## Ni(BF4)F (space group I-4)
r2SCAN+U results
shear modulus: 18 GPa
tensile modulus: 43 GPa

## Ni5O6 (space group C2/m)
r2SCAN+U results
shear modulus: 90 GPa
tensile modulus: 228 GPa

## Mn6Ge (space group C2/m)
DFT (r2SCAN) results
shear modulus: 52 GPa
tensile modulus: 124 GPa

## Y4Ga2N (space group I4/mmm)
DFT (r2SCAN) results
shear modulus: 42 GPa
tensile modulus: 107 GPa

## LiPtAl2 (space group Fm-3m)
DFT (r2SCAN) results
shear modulus: 69 GPa
tensile modulus: 177 GPa

## Zr3Ni3InSb2 (space group Imm2)
DFT (r2SCAN) results
shear modulus: 75 GPa
tensile modulus: 189 GPa

## LaAg5In (space group Pnma)
DFT (r2SCAN) results
shear modulus: 20 GPa
tensile modulus: 55 GPa

## Mg2NiRhAs2 (space group Pmn21)
DFT (r2SCAN) results
shear modulus: 33 GPa
tensile modulus: 91 GPa

## Li3LaN2 (space group Ia-3)
DFT (r2SCAN) results
shear modulus: 30 GPa
tensile modulus: 79 GPa

## In2SbSe2 (space group C2/m)
r2SCAN+rVV10 results
shear modulus: 19 GPa
tensile modulus: 48 GPa

## MnAl (space group Pmma)
DFT (r2SCAN) results
shear modulus: 79 GPa
tensile modulus: 185 GPa

## Cu2O (space group Pn-3m)
DFT (r2SCAN) results
shear modulus: 8 GPa
tensile modulus: 22 GPa
experiment: shear modulus = 10.3 GPa (Cu2O type, 293 K, Hill average from single-crystal elastic constants, ultrasonic pulse), Young's modulus = 30.12 GPa (cuprite, 293 K)

## KNa4Pt7Cu3 (space group C2/m)
DFT (r2SCAN) results
shear modulus: 49 GPa
tensile modulus: 127 GPa

## BaNdAlO4 (space group P212121)
DFT (r2SCAN) results
shear modulus: 63 GPa
tensile modulus: 160 GPa

## Ag2HfO3 (space group P31m)
DFT (r2SCAN) results
shear modulus: 27 GPa
tensile modulus: 72 GPa

## HfTi3O8 (space group C222)
DFT (r2SCAN) results
shear modulus: 54 GPa
tensile modulus: 149 GPa

## BaLu2Te4 (space group Pnma)
r2SCAN+rVV10 results
shear modulus: 26 GPa
tensile modulus: 65 GPa

## pseudowollastonite-type YSiO2N (space group C2/c)
DFT (r2SCAN) results
shear modulus: 70 GPa
tensile modulus: 178 GPa

## Hf7O8N4 (space group P-1)
DFT (r2SCAN) results
shear modulus: 89 GPa
tensile modulus: 235 GPa

## PdReN2 (space group P63/mmc)
DFT (r2SCAN) results
shear modulus: 139 GPa
tensile modulus: 359 GPa

## ZrAsP (space group Pnma)
DFT (r2SCAN) results
shear modulus: 78 GPa
tensile modulus: 192 GPa

## Y3NiAl3Si2 (space group P-62m)
DFT (r2SCAN) results
shear modulus: 70 GPa
tensile modulus: 170 GPa

## TaVO4 (space group Cmmm)
DFT (r2SCAN) results
shear modulus: 102 GPa
tensile modulus: 265 GPa

## Be2SiC2 (space group P42/nmc)
r2SCAN+rVV10 results
shear modulus: 206 GPa
tensile modulus: 461 GPa